Simulation summary

4H-silicon carbide, copper dopant on a carbon site (CuC), 4H polytype, C k site, charge state +3, Cu relaxed off-site, free-carrier scattering neglected, defect concentration 1×10²⁰ cm⁻³, directionally averaged / HSE06 (partly with r²SCAN force constants) + T-matrix and Boltzmann transport (remark: the same calculation in r2SCAN missed its lab check on dopants that give free carriers; the defect's scattering is probably a little low; may not be converged in the phonon mesh; from a small supercell, whose images affect the defect strongly) / lattice thermal conductivity κ_L at 300 K for a boundary mean free path of 20 nm 23.2 W/m-K / lattice thermal conductivity κ_L at 300 K for a boundary mean free path of 100 nm 46.1 W/m-K / lattice thermal conductivity κ_L at 300 K for a boundary mean free path of 1000 nm 73.3 W/m-K